Sr2Ag2ZrS5 (space group C2/m), (010) surface, 5.8 Å film
functional: TASK
electron affinity: 3.92 eV

Sr2Na4Se3S (space group Cm)
functional: HSE06
computed electronic band gap: 3.51 eV

tetragonal ThAsS(100) (space group P4/nmm), 6.0 Å slab
functional: HSE06
electronic density of states near the Fermi level (within about 0.2 eV): 0.304 states/eV per atom

rhombohedral SrNi4O8 (space group R-3m), magnesium substitutional on nickel (site 1 of 2), doped with 6.25% magnesium
functional: PBEsol
lattice parameter a: 5.659 Å
length of lattice vector c: 17.60 Å
average distance from the dopant site to its 6 nearest neighbors: 2.019 Å
volumetric strain based on volume per atom: 0.428 %

monoclinic Ca2PtAs2 (space group C2/m)
functional: r²SCAN
electronic density of states near the Fermi level (within about 0.2 eV): 0.284 states/eV per atom

orthorhombic Mg2ZnO3 (space group Ama2)
functional: PBEsol
computed largest gap near EF: 2.009 eV
computed ε(lowest unoccupied) − ε(highest occupied): 2.009 eV

hexagonal Mg5Ni (space group P-62m), cobalt substitutional on nickel, 1 out of 6
functional: HSE12
remark: doubtful
total magnetic moment per cell: 2.034 μ_B

orthorhombic copper indium sulfide (space group Pnma)
functional: PBEsol
computed electronic band gap: 0.21 eV
experiment: CuInS2 (I-42d): band gap = 1.55 eV (bulk)